Task: estimate the SevenNet-l3i5+D3(BJ) (machine-learned potential) result for trigonal CsCdIrCl6 [No. 149].
Answer: lowest optical phonon at the zone centre (negative if imaginary) 12.96 cm⁻¹

Q: What does MACE-MPA-0 (machine-learned potential) give for Ba3ScRu2O9 [P-3m1]?
A: The lowest optical phonon at the zone centre (negative if imaginary) is 97.06 cm⁻¹.

Q: What does PET-OMat-S (machine-learned potential) give for trigonal Mo3Co2NiSi3 [No. 156]?
A: The lowest optical phonon at the zone centre (negative if imaginary) is 75.37 cm⁻¹.

Q: What does PET-MAD-S 1.6 (machine-learned potential) give for tetragonal CsIF [No. 139]?
A: The lowest optical phonon at the zone centre (negative if imaginary) is 24.72 cm⁻¹.

Task: estimate the PET-OMat-S (machine-learned potential) result for trigonal NiCuIn2Bi4 [No. 156].
Answer: lowest optical phonon at the zone centre (negative if imaginary) 39.58 cm⁻¹

Task: estimate the HSE06 result for hexagonal ZrPo [No. 194] (+1.5% [1-100] uniaxial strain).
Answer: lowest optical phonon at the zone centre (negative if imaginary) 95.08 cm⁻¹

Q: What does MACE-MPA-0 (machine-learned potential) give for tetragonal ZnNiN [No. 123]?
A: The lowest optical phonon at the zone centre (negative if imaginary) is -72.08 cm⁻¹.

Q: What does PET-OMat-S (machine-learned potential) give for monoclinic Ba3Pd2P4 [No. 12]?
A: The lowest optical phonon at the zone centre (negative if imaginary) is 73.78 cm⁻¹.

Q: What does PBEsol give for tetragonal VRe8 [No. 139]?
A: The lowest optical phonon at the zone centre (negative if imaginary) is -82.66 cm⁻¹.

Task: estimate the MACE-MPA-0 (machine-learned potential) result for orthorhombic Co4Pd3Ir [No. 71].
Answer: lowest optical phonon at the zone centre (negative if imaginary) 80.21 cm⁻¹

Task: estimate the PET-OMat-S (machine-learned potential) result for tetragonal Cu5CoAl4 [No. 123].
Answer: lowest optical phonon at the zone centre (negative if imaginary) 75.50 cm⁻¹

Task: estimate the Stillinger-Weber (force field) result for trigonal HgZn7S7Se [No. 156].
Answer: lowest optical phonon at the zone centre (negative if imaginary) 25.79 cm⁻¹

Q: What does PBEsol give for monoclinic V3W2 [No. 12]?
A: The lowest optical phonon at the zone centre (negative if imaginary) is 119.9 cm⁻¹.

Q: What does PET-OMat-S+D3(BJ) (machine-learned potential) give for Nb2Sn3S10 [C2/m]?
A: The lowest optical phonon at the zone centre (negative if imaginary) is -61.33 cm⁻¹.

Task: estimate the rVV10 result for monoclinic C2H4N2S2 [No. 14] (external pressure of 4 GPa).
Answer: lowest optical phonon at the zone centre (negative if imaginary) 87.11 cm⁻¹

Q: What does PET-OMat-S (machine-learned potential) give for orthorhombic Cd3PbSe2Te2 [No. 42]?
A: The lowest optical phonon at the zone centre (negative if imaginary) is 33.45 cm⁻¹.

Q: What does PET-MAD-S 1.6 (machine-learned potential) give for tetragonal La2CuAu3In4 [No. 115]?
A: The lowest optical phonon at the zone centre (negative if imaginary) is -33.46 cm⁻¹.

Q: What does MACE-MPA-0 (machine-learned potential) give for trigonal Ti7W6O30 [No. 143]?
A: The lowest optical phonon at the zone centre (negative if imaginary) is 31.53 cm⁻¹.

Q: What does SevenNet-l3i5 (machine-learned potential) give for cubic TiSiO4 [No. 216]?
A: The lowest optical phonon at the zone centre (negative if imaginary) is 30.31 cm⁻¹.

Q: What does EAM (force field) give for FeCo2Pt [P4/mmm]?
A: The lowest optical phonon at the zone centre (negative if imaginary) is 146.0 cm⁻¹.

Task: estimate the PET-OMat-S (machine-learned potential) result for tetragonal FeCo2InN [No. 123].
Answer: lowest optical phonon at the zone centre (negative if imaginary) 150.7 cm⁻¹

Q: What does MACE-MPA-0 (machine-learned potential) give for alpha-NbO2 (under biaxial strain of +0.5% in the (001) plane)?
A: The lowest optical phonon at the zone centre (negative if imaginary) is 67.76 cm⁻¹.

Q: What does PET-OMat-S (machine-learned potential) give for Mg8Al [I4/mmm]?
A: The lowest optical phonon at the zone centre (negative if imaginary) is 137.4 cm⁻¹.

Q: What does SevenNet-0 (machine-learned potential) give for Ti3Cu2In3 [P-62m]?
A: The lowest optical phonon at the zone centre (negative if imaginary) is 67.28 cm⁻¹.